DFT results

The reaction [C2H5O]* + Ru(dmbd)(CO)3 → [C2H5O]Ru(dmbd)(CO)2* + CO (Ru(dmbd)(CO)3 = tricarbonyl(2,3-dimethylbutadiene)ruthenium) at a full inhibitor layer of ethanol (bound by EtOH → C2H5O* + ½ H2; 5.7 per nm²), less one molecule per cell, on clean Ru(0001) (1.57 nm² supercell, gas pressure 10 Pa) was studied in transition-state theory on r²SCAN+rVV10 (remark: not checked against measurements; from a constrained structure, not a true saddle; the top may be a constrained point on the way into the layer; with estimated vibrations), where its log₁₀ of the net reaction rate per surface site (s⁻¹) at 150 °C, side reactions ignored equals -10.8, its log₁₀ of the net reaction rate per surface site (s⁻¹) at 250 °C, side reactions ignored equals -9.2 and its log₁₀ of the net reaction rate per surface site (s⁻¹) at 350 °C, side reactions ignored equals -8.1. Within HSE06 on r²SCAN geometries, an In atom (bonded to 5 O; to 6 O without the defect; 3.85 Å from the defect) at interstitial H (charge -1; as a hydroxyl; nearest metals Zn at 2.5 Å, In at 2.6 Å, In at 2.8 Å, In at 2.9 Å and In at 2.9 Å) in amorphous In-Zn oxide (In:Zn = 5:1) (remark: such values missed their lab check, which had only other elements; a learned potential made the glass; it may ionize in a larger cell; metals trap two of the electrons, and in HSE06 such forms are almost never as stable as charge +1; includes a lasting rearrangement of the glass) is found to have a ¹¹⁵In NQCC (C_Q) of -139 MHz. A C atom (bonded to 3 H and C; one of 3 alike) of gaseous triethoxyphosphine (P(OEt)3) (isolated molecule) was studied in RPBE ΔSCF on r²SCAN+rVV10 geometries, where its C 1s binding energy (referenced to the vacuum level, calibrated to one measured line) equals 290.62 eV and its carbon 1s core-electron binding energy shift (ΔCEBE) from C bonded to 4 H in gaseous CH₄ equals -0.22 eV. Within LAK on r²SCAN geometries, P-doped Si₃Ge (P-4m2, 2.08% of Ge sites substituted, 2.5×10²⁰ cm⁻³) (ordered alloy, periodically repeated neutral dopants, lattice constants fixed at the undoped r2SCAN values, no SOC) (remark: not checked against measurements) is found to have an EV(doped) − EV(undoped) with the host cores aligned of -0.015 eV, a spectral weight retained by the valence band edge of 98 %, a projection of the VBM state onto P of 0.3 %, a host-core-aligned shift of the conduction band minimum (CBM) with doping of -0.040 eV, a fraction of spectral weight preserved at the conduction band edge of 98 % and a CBM weight on P of 2.4 %. the acid dissociation [Co(SO₄)(H₂O)₅] ⇌ [Co(SO₄)(OH)(H₂O)₄]⁻ + H⁺ in water (ligand, in any protonation state: sulfate) was studied in ωB97M-V/SMD//B3LYP-D4 with no outer waters and a literature proton hydration energy (remark: this method missed its lab check; the method's mean absolute error on like measurements is 4.1 log units), where its pK_a at 25 °C equals 10.7 and its ΔG°_rxn(25 °C) equals 60.8 kJ/mol. The reaction O-H* + (O)2Zr(C5H5)(NMe2)* → (O)3Zr(C5H5)* + HNMe2 (later ligand exchange; following O-H* + ZrCp(NMe2)3 → O-Zr(C5H5)(NMe2)2* + HNMe2 and then O-H* + O-Zr(C5H5)(NMe2)2* → (O)2Zr(C5H5)(NMe2)* + HNMe2; the grafted Zr is bonded to two O of the surface) on amorphous SiO₂ with a surface OH concentration of 4.1 per nm² (A = 1.45 nm² per surface cell) was studied in r²SCAN+rVV10 (remark: this method missed its lab check on barriers; may be largely strain; one patch of a glass that a learned potential made), where its energy barrier equals 0.19 eV, its reverse activation energy from the adsorbed products equals 0.57 eV and its maximum uphill energy along the full pathway through desorption, from any state to any later one equals 0.63 eV. Fe_Al in alpha-aluminum oxide (R3̄c, no. 167) (charge 0, spin 5/2, about C3 symmetry, nucleus: Al with 6 O at 1.85 to 1.98 Å, 3.47 Å from the atom with the most spin, mean of 3 alike) was studied in hybrid DFT (HSE06) (remark: the isotropic part lacks core polarization), where its a_iso(²⁷Al) equals 0.99 MHz and its axial hyperfine coupling constant b of ²⁷Al with A∥ = a + 2b equals 0.58 MHz. A hydroxyl's O at interstitial H (charge -1; with two electrons trapped on metals) in InGaZnO₄ in a low-density amorphous state at 5.53 g/cm³ was studied in LAK ΔSCF on r²SCAN geometries (remark: a learned potential made the glass; without the cell's charged background, about 0.2 eV higher per unit of positive charge; some sites may ionize in a larger cell; some sites aren't minima in HSE06; most sites include a lasting rearrangement of the glass; most sites are probably less stable than at charge +1), where its site-averaged O 1s CLS (32 sites, site BE minus mean O BE in the defect-free film) equals 1.15 eV, its XPS binding-energy shift of O 1s from the oxygen average in the defect-free film (lowest value among 32 sites) equals 0.11 eV, its O 1s core-level binding energy shift relative to the O average in the defect-free film (maximum over 32 sites) equals 2.55 eV, its O 1s core-level binding energy shift relative to the O average in the defect-free film, averaged over the 5 sites bonded to 1 Ga and 1 Zn equals 1.47 eV, its O 1s XPS binding-energy shift from the element's average in the defect-free film (mean over the 3 sites 2-fold coordinated by In) equals 0.59 eV and its O 1s XPS binding-energy shift from the element's average in the defect-free film (mean over the 3 sites 3-fold coordinated by In) equals 0.76 eV. Within DFT-PBEsol, an asymmetric Σ5 (430)/(100) [001] tilt boundary in fcc rhodium (remark: not checked against measurements) is found to have a work of separation per unit area of 4.06 J/m2. The reaction O-H* + CoCp2 → O-Co(C5H5)* + CpH (CoCp2 = bis(cyclopentadienyl)cobalt) on Cu₂O(100) surface bearing 5.6 bridging OH groups per nm², representing the native oxide of copper (A = 1.43 nm² per cell) was studied in rev-vdW-DF2//r²SCAN+rVV10 (remark: not checked against measurements), where its energy of the adsorbed products relative to the separated reactants equals 0.12 eV. Within CCSD(T) with measured sublimation enthalpies, the reaction Mo(C6H6)2(g) + 3 (CH3)2NNH2(g) → Mo(s) + 3 CH3NCH2(g) + 9/2 C2H4(g) + 3 HCN(g) is found to have a ΔH_rxn(298 K) of 2.96 eV. the aqueous cleavage of the Si-O bond of Si(OH)3-OH by F⁻ with NH4⁺ (3 further explicit waters, etchant at 1 mol/L, its parts already together, associative path) was studied in DLPNO-CCSD(T)/CBS//B3LYP-D4 plus ωB97M-V/SMD solvation (remark: this method missed its lab check), where its Gibbs free energy barrier at 25 °C (largest rise from the reactants or any preceding minimum) equals 52.0 kJ/mol and its lg(k/s⁻¹) per bond from Eyring theory at 25 °C and c(preassociated etchant) = 1 mol/L equals 3.7. The Hᵢ-P_Si complex in 4H-silicon carbide (4H polytype, charge +1, spin 1/2, on the hexagonal site of Si, about C3v symmetry, nucleus: P with 1 H at 1.75 Å and 3 C at 1.77 Å, part of the defect and with the most spin) was studied in hybrid DFT (HSE06) (remark: this charge is never the stable one; the isotropic part lacks core polarization), where its smallest-magnitude principal value of the ³¹P hyperfine tensor equals 246 MHz, its median-magnitude eigenvalue of A(³¹P) equals 246 MHz and its largest-magnitude principal value of the ³¹P hyperfine tensor equals 834 MHz. Within optB88-vdW//rev-vdW-DF2, the formation of Co(TMEDA)Cl* and Al(C₂H₅)₂Cl* from Co(TMEDA)Cl₂* and Al(C₂H₅)₂* over Al/Co-terminated CoAl(110) (tmeda: tetramethylethylenediamine) (remark: this method puts whole depositions too far uphill) is found to have a ΔE of reaction with adsorbates at infinite separation of -0.73 eV. Within RPBE ΔSCF on r²SCAN+rVV10 geometries, a surface Al atom (bonded to 6 Ni and 3 Al, and to O of the adsorbate; 0.2 Å above the adsorbate-free surface's top heavy atom; one of 2 alike) beside intact adsorbed Si(OEt)4 on bare NiAl(110) (coverage 1.08 per nm²) (remark: its lab check passed, but had no case like this; partly dissociated, with a bond stretched by over 18%) is found to have a ΔBE(Al 2p3/2) vs. the substrate peak of 0.36 eV. wurtzite-type ZnO with magnesium on 50% of the cation sites, segregated to every second (0001) plane (Zn₂₄Mg₂₄O₄₈ cell at its equilibrium lattice parameters) was studied in r²SCAN+rVV10, where its volumetric mass density equals 4.312 g/cm3, its effective polar phonon frequency (⊥ c) equals 454 1/cm and its effective frequency of polar phonons polarized along c equals 430 1/cm. Within PBE0-D3(BJ)//ωB97X-D3(BJ), the gas-phase dissociative ionization e⁻ + IrCp(SMe2) → IrCp + Me2S⁺ + 2 e⁻ (remark: not checked against measurements; a ground state's spin is unsure) is found to have a thermochemical threshold at 0 K of 10.64 eV. the CO⁺ + OH⁻ channel in the electron-impact ion-pair dissociation of gas-phase HOCO (parent molecule: hydroxyformyl radical) was studied in B2GP-PLYP-D3(BJ)//ωB97X-D3(BJ) (remark: not checked against measurements), where its thermochemical threshold at 0 K equals 13.35 eV. The reaction H2O(g) → OH* + H* (dissociative adsorption) at the two atoms of one dimer (bare Ge and bare Ge) on 2×1-reconstructed clean Si(001) (A = 2.36 nm² per surface cell) was studied in rev-vdW-DF2//r²SCAN+rVV10 (remark: r2SCAN+rVV10 missed its lab check on barriers), where its TS energy vs. separated reactants equals 0.30 eV and its activation energy of the reverse reaction equals 1.28 eV. the dissociative attachment process e + RuO₂H → O⁻ + Ru(O)H in the gas phase was studied in CCSD(T)//ωB97X-D3(BJ) (remark: not checked against measurements; some of this molecule's thresholds have a large triples correction), where its thermochemical threshold at 0 K equals 4.02 eV. B trapped at a vacancy of Ru in ruthenium aluminide (Pm3̄m, no. 221) was studied in DFT (r2SCAN) (remark: not checked against measurements), where its log10 of the vacancy concentration per host atom required to trap 50% of the B at 100 °C equals -13.6, its log10 of the vacancy concentration per host atom required to trap 50% of the B at 400 °C equals -8.4 and its log10 of the vacancy concentration per host atom required to trap 50% of the B at 800 °C equals -6.0. An ordered monolayer of the amine C18H39N (R-NH2 → RNH2*, R = octadecyl) on bare Co(0001) (5.44 molecules per nm², 2 per cell) was studied in optB88-vdW on rev-vdW-DF2 geometries (remark: this kind of calculation missed its lab check; such changes were mostly too negative; noisy by about 0.05 eV), where its work function shift relative to the uncoated surface equals -3.19 eV. the gas-phase reaction Al(CH3CH(CH2)CH3)2Cp → AlH(CH3CH(CH2)CH3)Cp + CH3C(CH2)CH3 was studied in optB88-vdW//PBE0-D3(BJ) (remark: the same calculation in ωB97M-V missed its lab check), where its reaction enthalpy at 298 K equals 93.2 kJ/mol. Within DFT (r2SCAN), the Σ29 (520)[001] symmetric tilt grain boundary in bcc Ta (remark: not checked against measurements) is found to have a Griffith work of fracture to the crystal's plain, relaxed surfaces of 3.85 J/m2 and an ideal brittle fracture energy of the perfect lattice on the GB planes of 5.50 J/m2.